Simulation summary

reactant complex of the gas-phase ligand exchange Ta(N(CH3)2)5 + AlH(CH3)2 → TaH(N(CH3)2)4 + Al(N(CH3)2)(CH3)2, S = 0; ωB97X-D3(BJ); entropy at 298 K and 1 bar relative to the separated reactants: -234.8 J/(mol K); Ta-C distance (additional bond between the two reactants): 2.59 Å; Ta-C Mayer bond order (additional bond between the two reactants): 0.48; total Hirshfeld charge on the first reactant's atoms: 0.19 e
intermediate of the gas-phase reaction Ru(cyclo[CHCHCHCHN])(EtCp) + Si(NH2)4 → Ru(cyclo[CHCHCHCHN])(NH2) + Si(NH2)3(cyclo[C(CH2CH3)CHCHCHCH]), singlet, with both the old and the new bonds; second reactant: a molecular model of an amino group; surface modeled: silicon nitride; ωB97X-D3(BJ); entropy at 298 K and 1 bar relative to the separated reactants: -207.2 J/(mol K); Ru-N distance (additional bond between the two reactants): 2.10 Å; Ru-N Mayer bond order (additional bond between the two reactants): 0.55; total Hirshfeld charge on the first reactant's atoms: 0.01 e
encounter complex of Ni(CO)3 and H2S en route to the oxidative-addition product NiH(SH)(CO)3 in the gas phase, S = 0; ωB97X-D3(BJ); entropy at 298 K and 1 bar relative to the separated reactants: -130.6 J/(mol K); total Hirshfeld charge on the first reactant's atoms: -0.20 e
the reactant complex of the gas-phase abstraction W((CH3)3CN)2(N(CH3)2)2 + OH → W((CH3)3CN)2(CH3NCH2)(N(CH3)2) + H2O, doublet; ωB97X-D3(BJ); entropy at 298 K and 1 bar relative to the separated reactants: -144.5 J/(mol K); W-O distance (additional bond between the two reactants): 2.02 Å; W-O Mayer bond order (additional bond between the two reactants): 0.92; total Hirshfeld charge on the first reactant's atoms: 0.26 e; net spin population on the first reactant's atoms: 0.98
reactant-side complex on the gas-phase abstraction pathway from Ga(C2H5)3 + F to Ga(CH3CH)(C2H5)2 + HF, multiplicity = 2; ωB97X-D3(BJ); entropy at 298 K and 1 bar relative to the separated reactants: -103.1 J/(mol K); Ga-F distance (additional bond between the two reactants): 1.80 Å; Ga-F Mayer bond order (additional bond between the two reactants): 0.89; total Hirshfeld charge on the first reactant's atoms: 0.36 e; net spin population on the first reactant's atoms: 0.98
reactant complex of the gas-phase ligand exchange NiCp(NO) + AlH3 → NiH(NO) + AlH2Cp, S = 0; ωB97X-D3(BJ) (remark: spin-contaminated); entropy at 298 K and 1 bar relative to the separated reactants: -124.9 J/(mol K); Ni-Al distance (additional bond between the two reactants): 2.85 Å; Ni-Al Mayer bond order (additional bond between the two reactants): 0.13; total Hirshfeld charge on the first reactant's atoms: 0.21 e; magnitude of the net spin population on the first reactant's atoms: 0.03
product complex of the gas-phase abstraction Ru(CH2CHCHCH2)(PhEt) + O → Ru(cyclo[C(CHCH3)CHCHCHCHCH])(CH2CHCHCH2) + OH, triplet; PhEt: ethylbenzene; ωB97X-D3(BJ); entropy at 298 K and 1 bar relative to the separated reactants: -105.6 J/(mol K); Ru-O distance (additional bond between the two reactants): 1.93 Å; Ru-O Mayer bond order (additional bond between the two reactants): 0.85; total Hirshfeld charge on the first reactant's atoms: 0.42 e; net spin population on the first reactant's atoms: 1.79
the reactant complex of the gas-phase abstraction Ni(dmap)2 + CH3 → Ni(CH3N(CH2)CH2CH(CH3)O)(dmap) + CH4, doublet; dmap: 1-dimethylamino-2-propoxide; ωB97X-D3(BJ); entropy at 298 K and 1 bar relative to the separated reactants: -108.3 J/(mol K); total Hirshfeld charge on the first reactant's atoms: -0.02 e; net spin population on the first reactant's atoms: 0.05
the product complex of the gas-phase ligand exchange GaH2(C2H5) + BH3 → GaH3 + BH2CH2CH3, singlet; ωB97X-D3(BJ); entropy at 298 K and 1 bar relative to the separated reactants: -162.1 J/(mol K); Ga-B distance (additional bond between the two reactants): 2.20 Å; Ga-B Mayer bond order (additional bond between the two reactants): 0.37; Ga-H distance (additional bond between the two reactants): 1.76 Å; Ga-H Mayer bond order (additional bond between the two reactants): 0.45; total Hirshfeld charge on the first reactant's atoms: 0.14 e
the reactant complex of the gas-phase ligand exchange Mo(CH2CHCH2)4 + AlCl3 → Mo(CH2CHCH2)3Cl + Al(CH2CHCH2)Cl2, singlet; ωB97X-D3(BJ); entropy at 298 K and 1 bar relative to the separated reactants: -155.8 J/(mol K); total Hirshfeld charge on the first reactant's atoms: 0.36 e
reactant complex of the gas-phase ligand exchange MoO2(acac)2 + Al(CH3)3 → MoO2(acac)(CH3) + Al(acac)(CH3)2, singlet; acac: acetylacetonate; ωB97X-D3(BJ) (ωB97X-V for some structures); entropy at 298 K and 1 bar relative to the separated reactants: -184.3 J/(mol K)
an intermediate of the gas-phase oxidative addition IrCl3 + SiH2Cl2 → IrH(SiHCl2)Cl3, triplet, with both the old and the new bonds; ωB97X-D3(BJ); entropy at 298 K and 1 bar relative to the separated reactants: -177.5 J/(mol K); Ir-H distance (additional bond between the two reactants): 1.95 Å; Ir-H Mayer bond order (additional bond between the two reactants): 0.23; total Hirshfeld charge on the first reactant's atoms: -0.28 e; net spin population on the first reactant's atoms: 1.77
the product complex of the gas-phase silylation SnCl2 + SiHCl3 → Sn(SiCl3)Cl + HCl, singlet; ωB97X-D3(BJ); entropy at 298 K and 1 bar relative to the separated reactants: -139.1 J/(mol K); total Hirshfeld charge on the first reactant's atoms: 0.04 e
the reactant complex of the gas-phase ligand exchange Pt(CH3)2(cod) + Al(CH3)2Cl → Pt(CH3)(cod)Cl + Al(CH3)3, singlet; cod: 1,5-cyclooctadiene; ωB97X-D3(BJ); entropy at 298 K and 1 bar relative to the separated reactants: -198.9 J/(mol K); Pt-Al distance (additional bond between the two reactants): 2.67 Å; Pt-Al Mayer bond order (additional bond between the two reactants): 0.31; total Hirshfeld charge on the first reactant's atoms: 0.34 e
product-side complex on the gas-phase ligand-exchange pathway from SiHCl2CH3 + Al(CH3)3 to SiHCl(CH3)2 + Al(CH3)2Cl, S = 0; ωB97X-D3(BJ); entropy at 298 K and 1 bar relative to the separated reactants: -167.1 J/(mol K); Cl-Al distance (additional bond between the two reactants): 2.51 Å; Cl-Al Mayer bond order (additional bond between the two reactants): 0.36; total Hirshfeld charge on the first reactant's atoms: 0.01 e
reactant adduct in the vapor-phase protolysis step ScBr2Cl + HCl → ScBrCl2 + HBr, S = 0; ωB97X-D3(BJ); entropy at 298 K and 1 bar relative to the separated reactants: -119.4 J/(mol K); total Hirshfeld charge on the first reactant's atoms: -0.27 e
the reactant complex of the gas-phase ligand exchange Cu(hfac)(cod) + BH3 → CuH(cod) + BH2OC(CF3)(CHC(CF3)(O)), singlet; cod: 1,5-cyclooctadiene, hfac: hexafluoroacetylacetonate; ωB97X-D3(BJ); entropy at 298 K and 1 bar relative to the separated reactants: -152.3 J/(mol K); total Hirshfeld charge on the first reactant's atoms: 0.38 e